Formula	Symmetry	Case	Functional	Remark	Result
orthorhombic HfTaB4	Immm	-	PBEsol	-	density of states within about 0.4 eV of the Fermi level 0.226 states/eV per atom; shear modulus (Hill average) 238.4 GPa; Young's modulus (Hill average) 562.4 GPa; highest zone-centre vibration of the computed cell 825.4 cm⁻¹; Drude plasma energy (mean over directions) 7.139 eV; resistivity times mean free path, ρλ (mean over directions) 9.233 10⁻¹⁶ Ω m²
monoclinic WAs2 (tungsten diarsenide)	C2/m	neutral V_W, 36-atom simulation cell	PBE	-	density of states within about 0.4 eV of the Fermi level 0.402 states/eV per atom
hexagonal PtAs	P63/mmc	Ge_As, x_Ge = 6.25%	PBE	-	density of states within about 0.4 eV of the Fermi level 0.520 states/eV per atom
Mg6CuSb	Amm2	Cd substituting for Mg (next to 2 Cu and 10 Mg), 8.33% Cd	LDA	-	density of states within about 0.4 eV of the Fermi level 0.347 states/eV per atom
hexagonal NbWS2Se2	P-6m2	Ta_Nb, substituted fraction x = 1/4	PBE+D3(BJ)	-	density of states within about 0.4 eV of the Fermi level 0.387 states/eV per atom
Ir2Pt2GeSi3	Pm	-	SCAN	-	density of states within about 0.4 eV of the Fermi level 0.142 states/eV per atom
cubic Co3Ag	Pm-3m	-	r²SCAN	-	density of states within about 0.4 eV of the Fermi level 0.776 states/eV per atom; spin polarisation near the Fermi level -67.34 %; largest spin moment on one atom 2.017 μB
tetragonal W2CuAl5	P4/mmm	Ge_Al (next to 6 Al, 2 Cu and 4 W), substituted fraction x = 1/20	PBEsol	-	density of states within about 0.4 eV of the Fermi level 0.210 states/eV per atom
β-tin-type InSb	I-4m2	-	PBE+D3	doubtful	density of states within about 0.4 eV of the Fermi level 0.449 states/eV per atom
orthorhombic AlBNP	Pmm2	C_N, x_C = 25%	AM05	-	density of states within about 0.4 eV of the Fermi level 0.136 states/eV per atom
PtNiTe2	R3m	under +1% of biaxial strain in the (0001) plane	rev-vdW-DF2	-	density of states within about 0.4 eV of the Fermi level 0.525 states/eV per atom
Ti2SiGe	Pmmm	neutral Ti vacancy (site 1 of 2), under -1.2% of biaxial strain in the (100) plane (on the ordered crystal's own axes), 32-atom cell	PBE	-	density of states within about 0.4 eV of the Fermi level 0.689 states/eV per atom
L12 Pd3Au	-	-	r²SCAN	doubtful	density of states within about 0.4 eV of the Fermi level 1.083 states/eV per atom; energy of mixing from Pd and Au in the Fm-3m structure -69.55 meV/atom
WVSe2Te2	P-6m2	neutral Se interstitial, 24-atom cell	rVV10	-	density of states within about 0.4 eV of the Fermi level 0.409 states/eV per atom; spin polarisation near the Fermi level -9.81 %; net spin moment of the cell 1.211 μB; largest spin moment on one atom 0.521 μB
Si4GeC3	P-43m	neutral Ge vacancy, 64-atom cell	PBE	doubtful: the average over energy may be far from the value at the Fermi level itself, and can even change the other way	density of states within about 0.4 eV of the Fermi level 0.056 states/eV per atom
PtSe	P42/mmc	-	PBEsol	-	density of states within about 0.4 eV of the Fermi level 0.287 states/eV per atom